BiO2(100)/MoSe2(0001) interface / r2SCAN+rVV10 with HSE06 band edges / band offset VBM(BiO2) − VBM(MoSe2) -0.89 eV / band offset CBM(BiO2) − CBM(MoSe2) 0.02 eV
W5Si3(101) on a NiF2(101) substrate / r2SCAN+rVV10 (remark: this method failed a lab check: work of separation) / work of separation 1.41 J m⁻²
Ag2O3(110)/SrV2O6(101) interface / r2SCAN+rVV10 with HSE06 band edges / band offset VBM(Ag2O3) − VBM(SrV2O6) 0.54 eV / band offset CBM(Ag2O3) − CBM(SrV2O6) -1.97 eV
Rh2P(110) on a CdZnTe2(100) [zincblende (110)] substrate / r2SCAN+rVV10 (remark: this method failed a lab check: work of separation) / work of separation 1.29 J m⁻²
4H-SiC/HfxGe1−xO2 (x = 0.7) interface / dielectric-dependent PBE0 (remark: a learned potential made the glass) / theoretical band gap of the dielectric 6.054 eV
NiAl/β-Ga2O3(001) stack / r2SCAN meta-GGA / interface energy per unit area -1.26 J m⁻²
P21/c LaTaO4(100) on P42/mnm CoF2(100) / r2SCAN+rVV10 with HSE06 band edges / band offset VBM(LaTaO4) − VBM(CoF2) -0.17 eV / band offset CBM(LaTaO4) − CBM(CoF2) -0.13 eV
Si/Si0.46875Ge0.53125 on Si0.75Ge0.25(001) / HSE06 + spin-orbit coupling / band offset CBM(Si0.46875Ge0.53125) − CBM(Si) 0.344 eV / band offset VBM(Si) − VBM(Si0.46875Ge0.53125) -0.426 eV / theoretical energy gap of Si 0.961 eV / theoretical energy gap of Si0.46875Ge0.53125 0.879 eV
P42/nmc HfO2(001) on Pm-3m BaSnO3(100) / r2SCAN+rVV10 / work of separation 1.69 J m⁻² / shortest interatomic distance across the interface 1.99 Å / interface dipole Δ 0.88 eV
Cu3Au(111)/GaN(11−20) (wurtzite structure) interface / r2SCAN+rVV10 (remark: this method failed its lab check) / work of separation 1.57 J m⁻² / work of adhesion (limited to the metal's work of cohesion) 1.57 J m⁻² / contact angle θ 92 deg
P-3m1 Mg(OH)2(0001) on Fm-3m Al(111) / r2SCAN+rVV10 (remark: this method missed its lab check) / film electronic permittivity (out-of-plane) 2.55
Pca21 ZrO2(110) on F-43m NbRuSb(110) / r2SCAN+rVV10 / work of separation 1.71 J m⁻² / shortest interatomic distance across the interface 1.86 Å / interface dipole Δ -1.28 eV